DFT results

Task: estimate the r²SCAN+rVV10 with HSE06 band edges result for R-3m KPrS2(0001) on I4/mmm Bi2O2Te(112) (remark: 4f levels left out).
Answer: CBM of KPrS2 relative to Bi2O2Te 2.42 eV

Q: What does DFT-r2SCAN give for Na4Au2BiAs (Amm2, #38)?
A: The electric field gradient (EFG) Vzz at gold nuclei is -39.5 ×10²¹ V/m², the Au quadrupolar asymmetry parameter ηQ is 0.59, the magnitude of the Au quadrupole coupling constant is 522 MHz and the max. NQR freq. (Au) is 276 MHz.

Q: What does DFT-r2SCAN give for the 193Ir nuclear gamma resonance (NGR) spectrum of Y2IrO6 (P21/c, #14)?
A: The Ir quadrupole splitting is -1.28 mm/s, the electric field gradient (EFG) Vzz at iridium nuclei is -8.10 ×10²¹ V/m² and the Ir quadrupolar asymmetry parameter ηQ is 0.38.

Task: estimate the r²SCAN+U+rVV10 result for Cu2NiBr8 (P-1, #2).
Answer: computed smallest valence-to-conduction band separation at the same k-point 0.62 eV

Q: What does HSE06 + spin-orbit coupling give for n-type carriers in LaScTeO6 (P-31c, #163)?
A: The S at carrier concentration 1e+18 cm⁻³ and T = 300 K is -479 μV/K, the S at carrier concentration 1e+19 cm⁻³ and T = 300 K is -286 μV/K, the S at carrier concentration 1e+20 cm⁻³ and T = 300 K is -142 μV/K and the S at carrier concentration 1e+21 cm⁻³ and T = 300 K is -80 μV/K.

Q: What does r²SCAN+rVV10 give for ordered AgInSe1.5S0.5 (C2, #5)?
A: The √⟨u²⟩ per Cartesian component for Ag at 298 K is 0.204 Å, the √⟨u²⟩ per Cartesian component for In at 298 K is 0.134 Å, the √⟨u²⟩ per Cartesian component for Se at 298 K is 0.139 Å and the √⟨u²⟩ per Cartesian component for S at 298 K is 0.144 Å.

Q: What does DFT-r2SCAN give for Nb4B3C2 (Cmcm, #63)?
A: The unscreened plasma energy (minimum over polarisation directions) is 2.09 eV.

Task: estimate the r²SCAN + spin-orbit coupling result for Mn2FeRu (I4/mmm, #139).
Answer: MAE density 0.76 MJ/m³ and magnetic anisotropy energy (MAE) 0.082 meV per magnetic atom

Q: What does DFT-r2SCAN give for Ti6C2O (P42/mnm, #136)?
A: The lowest plasmon energy ħω_pl is 15.27 eV and the spectral width of the indefinite-permittivity range is 0.00 eV.

Task: estimate the DFT-r2SCAN result for the 193Ir nuclear gamma resonance (NGR) spectrum of Hf2ZrIrAg2Al3 (Amm2, #38).
Answer: Ir quadrupole splitting -2.22 mm/s, electric field gradient (EFG) Vzz at iridium nuclei -14.4 ×10²¹ V/m² and Ir quadrupolar asymmetry parameter ηQ 0.04

Q: What does DFT-r2SCAN give for the 197Au nuclear gamma resonance (NGR) spectrum of Zr3Rh2Au3 (P-62m, #189)?
A: The Au quadrupole splitting is 3.10 mm/s, the electric field gradient (EFG) Vzz at gold nuclei is 29.1 ×10²¹ V/m² and the Au quadrupolar asymmetry parameter ηQ is 0.14.

Task: estimate the DFT-r2SCAN result for a-Te-Se-As (14 at.% Se and 5 at.% As, balance Te).
Answer: low-frequency dielectric constant 27.173

Task: estimate the HSE06 + spin-orbit coupling result for n-type carriers in spinel ZnAl2Se4.
Answer: S at carrier concentration 1e+18 cm⁻³ and T = 600 K -554 μV/K, S at carrier concentration 1e+19 cm⁻³ and T = 600 K -359 μV/K, S at carrier concentration 1e+20 cm⁻³ and T = 600 K -183 μV/K and S at carrier concentration 1e+21 cm⁻³ and T = 600 K -56 μV/K

Q: What does DFT-r2SCAN give for MoIrPt2 (Pmm2, #25)?
A: The Mo quadrupolar asymmetry parameter ηQ is 0.47, the electric field gradient (EFG) Vzz at iridium nuclei is -3.26 ×10²¹ V/m² and the Ir quadrupolar asymmetry parameter ηQ is 0.04.

Task: estimate the HSE06 + spin-orbit coupling result for n-type carriers in half-Heusler TiPtGe.
Answer: S at carrier concentration 1e+18 cm⁻³ and T = 600 K -774 μV/K, S at carrier concentration 1e+19 cm⁻³ and T = 600 K -576 μV/K, S at carrier concentration 1e+20 cm⁻³ and T = 600 K -379 μV/K and S at carrier concentration 1e+21 cm⁻³ and T = 600 K -193 μV/K

Q: What does DFT-r2SCAN give for AgCd2GaO4 (I-42m, #121)?
A: The 298 K rms displacement ⟨u_c²⟩^(1/2) of oxygen atoms is 0.137 Å and the O RMS displacement ⊥ c at 298 K is 0.115 Å.

Q: What does r²SCAN shifted to the HSE06 gap give for CsNa2Cu3As2 (R-3m, #166)?
A: The direct absorption coefficient at 589 nm is 19 per μm.

Task: estimate the DFT-r2SCAN result for Ca2MnPt3 (R-3m, #166).
Answer: electric field gradient (EFG) Vzz at platinum nuclei -27.3 ×10²¹ V/m² and Pt quadrupolar asymmetry parameter ηQ 0.85

Task: estimate the DFT-r2SCAN result for Ca2BiZrO6 (R3, #146).
Answer: Bi 6s orbital occupancy per atom 1.5, DOS-weighted average of E − E_VBM over occupied Bi 6s states -8.86 eV, Bi 6p orbital occupancy per atom 1.2, DOS-weighted average of E − E_VBM over occupied Bi 6p states -4.81 eV, Zr 4d orbital occupancy per atom 1.8 and DOS-weighted average of E − E_VBM over occupied Zr 4d states -3.88 eV

Task: estimate the r²SCAN with HSE06 band edges result for Sb incorporated on the Sn sublattice in CaSnF6 (Fm-3m, #225) (in the growth that favours it most).
Answer: midgap formation energy -0.29 eV

Q: What does DFT-r2SCAN give for Ca4DyO(BO3)3 (Cm, #8) (at 300 K)?
A: The 100 × τ_4ph⁻¹/τ_total⁻¹ for heat-carrying modes is 23 and the percentage of lattice thermal conductivity from wave-like tunnelling is 31.

Q: What does DFT-r2SCAN give for Ba3Au2Sn2 (C2/m, #12)?
A: The electric field gradient (EFG) Vzz at gold nuclei is 40.1 ×10²¹ V/m², the Au quadrupolar asymmetry parameter ηQ is 0.45, the magnitude of the Au quadrupole coupling constant is 531 MHz and the max. NQR freq. (Au) is 274 MHz.

Task: estimate the HSE06 with a spin-orbit shift result for the BiITe/WS2 vdW heterojunction.
Answer: computed energy gap of WS2 2.044 eV and computed energy gap of BiITe 0.974 eV

Task: estimate the DFT-r2SCAN result for Ag2AuZn2 (Immm, #71).
Answer: electric field gradient (EFG) Vzz at gold nuclei -7.73 ×10²¹ V/m², Au quadrupolar asymmetry parameter ηQ 0.03, magnitude of the Au quadrupole coupling constant 102 MHz and max. NQR freq. (Au) 51.1 MHz